amorphous 1:4:1 indium-gallium-zinc oxide, Ga atom (bonded to 4 O at 1.85 to 1.88 Å), defect-free, melt-quenched sample 6 by r²SCAN with semicore states (remark: such values missed their lab check; a learned potential made the glass) -> C_Q(⁷¹Ga) 18.1 MHz
Ni(CH3C(O)CHC(CH2)O)(acac) adsorbed on Al-terminated Ni2Al3(10-11), acac: acetylacetonate by rev-vdW-DF2 (remark: this method missed its lab check) -> formation energy (reference phases: Ni(s), CH4(g), H2O(g), H2(g)) 5.98 eV
aqueous Si-Br bond breaking on post-halogen-etch Si (Si(SiH3)3-Br cluster) with HF as the attacking species, with 4 extra explicit water molecules and 1 M etchant, via an associative route by PBE0-D3(BJ)/SMD//B3LYP-D4 (remark: this method missed its lab check; the change with temperature is unreliable; rough, as its top isn't a saddle) -> base-10 logarithm of the per-bond Eyring rate in s⁻¹ at 80 °C and an etchant concentration of 1 mol L⁻¹ 6.1
aluminum nitride, zirconium–titanium complex (Zr_Al–Ti_Al), charge -2, atom: Ti with 4 N at 2.05 to 2.10 Å and 1 Zr at 2.60 Å, part of the defect by PBEsol ΔSCF on r²SCAN geometries (remark: such values missed their lab check, which had only other elements; less sure, as charge may have moved towards the hole) -> ΔEB(Ti 2p) relative to Ti_Al (q = +1) -4.75 eV
rutile tin dioxide, carbon atom occupying an oxygen lattice site (C_O), charge state -1, 1 unpaired electron, free-carrier scattering neglected, directionally averaged by PBEsol (partly with r²SCAN force constants) + T-matrix and Boltzmann transport (remark: the same calculation in r2SCAN missed its lab check on dopants that give free carriers; the defect's scattering is probably a little low; leaves out scattering by the defect's spin or reorientation) -> defect concentration nd that lowers κL by 10% at 300 K 9.9e+19 cm⁻³
β-gallium oxide, mercury atom occupying a gallium lattice site (Hg_Ga), charge +1, spin 1, on the Ga site with 6 O at a mean 2.00 Å, about Cs symmetry, nucleus: Ga with 6 O at 1.92 to 2.08 Å, 3.14 Å from the atom with the most spin, mean of 2 alike by PBEsol on HSE06 geometries -> ⁶⁹Ga nuclear quadrupole coupling eQV_zz/h 5.04 MHz, Voronoi atomic spin population ρ -0.002 electrons
Ir(111) with a quarter monolayer of O adsorbed at fcc hollows in a (2×2) pattern, surface Ir atom (bonded to 9 Ir, and to O of the adsorbate; 1.2 Å below the adsorbate-free surface's top heavy atom) beside intact adsorbed EtCOOH, areal coverage of 0.98 per square nanometer by r²SCAN ΔSCF on r²SCAN+rVV10 geometries (remark: its lab check passed, but had no case like this; at best metastable, as a reacted form is lower) -> Ir 4f7/2 binding energy (referenced to the Fermi level, calibrated to one measured line) 60.54 eV, Ir 4f7/2 relative binding energy (substrate line set to zero) -0.27 eV, Ir 4f7/2 CLS in the initial-state approximation, relative to the substrate peak -0.31 eV, Ir 4f7/2 core-level shift from the substrate line (final-state part only) 0.04 eV
near-interfacial H_i defect in an a-Al2O3/a-Si3N4 stack, on the a-Si3N4 side, 3.8 Å from interface 2, bonds: 1 N at charge +1, 1 Si at charge -1 by HISS (remark: one site in one model; a metastable level in HSE06; its rebonding leaves an atom further out short of a bond; the H stays a proton, with its electrons on the stack's own atoms; not converged with the cell's size; its depth differs with its charge; the same calculation in HSE06 missed its lab check) -> Et − Ev (0/-1), a-Si3N4 1.33 eV